DFT results

crystal & space group & system & functional & remark & result \\
\hline
Mn3C4 & Immm & - & DFT (PBEsol) & - & cell volume per atom 8 Å^3/atom \\
NbCoSe$_{2}$ & P$\bar{4}$m2, #115 & - & vdW-DF-cx & - & total magnetic moment per atom 0.1 Bohr magnetons per atom \\
Cr3Si-type Nb$_{3}$Si & - & (001) in-plane biaxial strain of -1.5% & DFT (r2SCAN) & doubtful & energy difference ΔE with respect to the unstrained lattice 6.353 meV atom⁻¹ \\
IrNiSi & P4/nmm, #129 & - & DFT (r2SCAN) & - & lattice parameter a 3.512 angstrom; unit-cell parameter c 5.980 angstrom; mass density 12.56 g/cm^3; mean nearest-neighbour distance 2.330 angstrom; shortest Ni nearest-neighbour distance 2.322 angstrom; first-shell Ni bond distance (max.) 2.748 angstrom \\
pre-perovskite lead titanate & - & external pressure of 20 GPa & DFT (r2SCAN) & - & electron effective mass m* 1.00 m_0 \\
Co6Al & R-3 & at 6 GPa & DFT (r2SCAN) & - & electronic density of states near the Fermi level (within about 0.2 eV) 0.960 states/eV per atom; spin polarisation in the vicinity of the Fermi level -70.26 %; largest on-site spin moment 1.868 μ_B \\
γ-zirconium monohydride & - & (001) in-plane biaxial strain of +0.8% & DFT (PBEsol) & doubtful & electronic density of states near the Fermi level (within about 0.2 eV) 0.540 states/eV per atom; ⟨v$_{F}$⟩ 3.197 10⁵ m/s \\
CdMg$_{2}$ZnS$_{4}$ & P3m1, #156 & - & DFT (PBEsol) & - & elastic Debye temperature θ$_{D}$ 292.0 K \\
Zr5Se6Te4 & P-3m1 & +1% biaxial strain in the (0001) plane, other dimensions held & HSE12s+SOC & - & electronic density of states near the Fermi level (within about 0.4 eV) 0.195 states/eV per atom \\
PdNi2Co2In & P3m1 & - & DFT (PBEsol) & - & electronic density of states near the Fermi level (within about 0.2 eV) 0.989 states/eV per atom; spin polarisation in the vicinity of the Fermi level -52.97 %; largest on-site spin moment 1.818 μ_B \\
Ta$_{3}$AgAu & Fmm2, #42 & ordered, space group Fmm2 & EAM (force field) & doubtful: it relaxed to a cell whose proportions differ from the given one's by over 8% & v$_{t}$ (polycrystal) 1.710 km/s; elastic Debye temperature θ$_{D}$ 217.9 K \\
MoSiGe & P3$_{2}$12, #153 & (11$\bar{2}$0) in-plane biaxial strain of -1.5% & TASK & doubtful: the gap is so narrow that the bands may be crossed or inverted & calculated min. direct gap 0.514 eV \\
K$_{2}$CdSnI$_{6}$ & R3, #146 & - & MGGAC & - & harmonic mean of the directional hole effective masses 0.825 m_0 \\
Sr2Pb3O8 & C2/m & - & MACE-MPA-0 (machine-learned potential) & - & cell volume per atom 17 Å^3/atom \\
Ag$_{3}$Cu$_{3}$Sn$_{2}$ & Pmmm, #47 & - & PET-OMat-S (machine-learned potential) & - & cell volume per atom 17 Å^3/atom \\
Ti2RuNiBi2 & I-42d & - & SevenNet-0 (machine-learned potential) & - & C44 10.95 GPa; ν$_{H}$ 0.432; polycrystalline longitudinal sound velocity 3.608 km/s; v$_{t}$ (polycrystal) 1.250 km/s; elastic Debye temperature θ$_{D}$ 156.5 K \\
Cd$_{3}$Sn$_{2}$SSe$_{4}$ & R3m, #160 & - & DFT (PBEsol) & - & cell volume per atom 30 Å^3/atom \\
InAlPAs & P3m1, #156 & - & DFT (r2SCAN) & - & Hill shear modulus 38.17 GPa; Young's modulus (Voigt–Reuss–Hill average) 97.33 GPa; C11 127.5 GPa; C12 50.07 GPa; C13 35.48 GPa \\
C$_{6}$H$_{6}$INO & P2$_{1}$, #4 & external pressure of 1.5 GPa & HSE06+D3 & doubtful: the cell may not be fully relaxed & lattice parameter a 3.950 angstrom; b-axis lattice constant 8.858 angstrom; unit-cell parameter c 9.059 angstrom \\
PtSi$_{4}$ & Ccce, #68 & external pressure of 5 GPa & WC & - & electronic density of states near the Fermi level (within about 0.2 eV) 0.114 states/eV per atom \\
GaSeF & C2/m, #12 & - & DSH & - & calculated band gap 3.9 eV \\
Rb$_{2}$CsNbO$_{4}$ & I$\bar{4}$2m, #121 & shear strain of +4.5% between the [001] and [100] directions & G0W0+BSE & - & E$_{B}$ of the lowest-lying direct exciton 0.855 eV; refractive index n at 589 nm with electron-hole interaction 1.713 \\
ZrScC$_{4}$ & P6/mmm, #191 & - & DFT-LDA & - & cell volume per atom 8 Å^3/atom \\
WAl$_{8}$ & I4/mmm, #139 & (001) in-plane biaxial strain of -1% & DFT (r2SCAN) & - & out-of-plane strain ε$_{⊥}$ for the (001) orientation 0.816 % \\